Calculated properties

B3PW91 predicts that orthorhombic GeO₈TiZr₂ (Cmm2, #35) has a theoretical minimum direct energy gap of 4.116 eV. DFT (PBEsol) predicts that tetragonal Hf₄Si₄TaW₃ (I-42m, #121) ((001)-plane biaxial strain: -0.75%) has an atomic volume of 16.6 Å³ per atom. SCAN+rVV10 predicts that monoclinic BBrClI (P2₁/m, #11) (under 3 GPa pressure) has an atomic volume of 25.9 Å³ per atom. r2SCAN meta-GGA gives orthorhombic AlAs₃Ga₃Sb (Amm2, #38) a lattice constant a of 4.093 Å, a b lattice parameter of 8.191 Å, a c of 11.58 Å, a density of 4.986 g/cm3 and an average distance from each atom to its closest neighbor of 2.478 Å. HISS gives CuGa3As2Te2 (P-4m2) a theoretical minimum direct energy gap of 1.314 eV and a directional harmonic mean hole mass ⟨1/m_h*⟩⁻¹ of 0.201 m₀. DFT-LDA predicts that trigonal FMnTe (P3m1, #156) (remark: not the ground state) has a bulk modulus of 52 GPa. MACE-MPA-0 (machine-learned potential) gives Pb2HfSnO6 (Imm2) an enthalpy of formation of -2.08 eV atom⁻¹. r²SCAN+D3(BJ)-ATM predicts that trigonal Cd₃S₂Se₄Zn₃ (P3m1, #156) (+1.6% strain along the [1-100] axis, no transverse cell relaxation) has a strain-induced change in total energy of 1.672 meV atom⁻¹ and an applied uniaxial stress (σ > 0 for tension) of 1.364 GPa. DFT (PBEsol) gives monoclinic Hg₂S₃Zn (Cc, #9) an atomic volume of 23.1 Å³ per atom. RPA@PBEsol predicts that L12 VNi3 (Pm-3m) (remark: doubtful: it includes the strain energy of another functional's geometry) has an enthalpy of formation of -0.16 eV atom⁻¹. TASK gives CaSn2Se3 (P-3m1) a CBM effective mass of 0.24 m₀. HSE06 hybrid DFT predicts that tetragonal GeTiV (P4/nmm, #129) has an enthalpy of formation of -0.69 eV atom⁻¹. DFT-LDA predicts that CdZn2S2Se (Imm2) has a theoretical energy gap of 0.92 eV. TASK gives monoclinic ordered In₁.₅Al₀.₅S₃ (Cm, #8) (+2.4% [100]/[010] shear strain) (remark: doubtful: the cells may differ in a second way, such as a distortion that only some of them made, so their differences needn't come from the stated change) a theoretical minimum direct energy gap of 1.763 eV. r²SCAN+rVV10 gives tetragonal CaCo₂Zr₂ (I4/mmm, #139) an enthalpy of formation of 0.05 eV atom⁻¹. HSE06 hybrid DFT gives orthorhombic Nb₃Ru (Immm, #71) an average DOS within approximately ±0.2 eV of the Fermi level of 0.466 states/eV per atom and an average electron speed at the Fermi level of 6.337 10⁵ m/s. DFT (PBEsol) gives tetragonal AlAu₂InPt₂Ti₂ (P-4m2, #115) (fixed Ti₂Pt₂Cu₂InAl cell) (remark: without LO-TO splitting) a highest Γ-point phonon frequency of 330 cm^-1. MACE-MPA-0 (machine-learned potential) predicts that Hf2W3Mn (R-3m) has an atomic volume of 17.5 Å³ per atom. HISS predicts that CuGaSTe (I212121) has a theoretical minimum direct energy gap of 1.886 eV and a directional harmonic mean hole mass ⟨1/m_h*⟩⁻¹ of 0.300 m₀. HSE12s predicts that orthorhombic InPrSe₂ (Amm2, #38) has a theoretical energy gap of 0.00 eV. rVV10 gives monoclinic ordered TiS₀.₅Se₁.₅ (Pm, #6) an atomic volume of 21.8 Å³ per atom. DFT-LDA predicts that Mg3Hg2Se5 (R3m) has a directional harmonic mean hole mass ⟨1/m_h*⟩⁻¹ of 0.140 m₀. r²SCAN+D3(BJ) predicts that monoclinic ordered As₂Se₁.₅Te₁.₅ (Cm, #8) (-3% equibiaxial strain in (100), other strain components zero) has a softest optical mode frequency at q = 0 (negative if unstable) of 38.56 cm^-1. HSE06 hybrid DFT gives ZnInAsSe (R3m) (+1% biaxial strain in the (0001) plane) a theoretical minimum direct energy gap of 0.969 eV, a strain-induced change in total energy of 1.745 meV atom⁻¹ and a mean biaxial stress (tension positive) of 1.191 GPa.